Calculated properties

formula, symmetry, functional, result
TaFe4Cu, F-43m, r2SCAN, average net Bader charge per Ta atom 1.10 e; average net Bader charge per Fe atom -0.23 e; average net Bader charge per Cu atom -0.17 e
Ac(OH)2Cl, P2_1/m, r2SCAN, average net Bader charge per Ac atom 2.35 e; average net Bader charge per O atom -1.34 e; average net Bader charge per H atom 0.57 e; average net Bader charge per Cl atom -0.80 e
LiMnAlH6, P2_1/c, r2SCAN, average net Bader charge per Li atom 0.91 e; average net Bader charge per Mn atom 0.65 e; average net Bader charge per Al atom 2.35 e; average net Bader charge per H atom -0.65 e
Rh2Zn2Al7, C2/m, r2SCAN, average net Bader charge per Rh atom -3.84 e; average net Bader charge per Zn atom -0.59 e; average net Bader charge per Al atom 1.27 e
Y3P2Se, P-3m1, r2SCAN, average net Bader charge per Y atom 1.81 e; average net Bader charge per P atom -1.98 e; average net Bader charge per Se atom -1.48 e
Tm6ReO12, R-3, r2SCAN, average net Bader charge per Tm atom 2.20 e; average net Bader charge per Re atom 2.88 e; average net Bader charge per O atom -1.34 e
LiAg5Cl8, I-4, r2SCAN, average net Bader charge per Li atom 0.91 e; average net Bader charge per Ag atom 0.72 e; average net Bader charge per Cl atom -0.57 e
C12H6N18ORb2, C2/c, r2SCAN+rVV10, average net Bader charge per Rb atom 0.90 e; average net Bader charge per C atom 1.74 e; average net Bader charge per O atom -1.25 e; average net Bader charge per N atom -1.38 e; average net Bader charge per H atom 0.57 e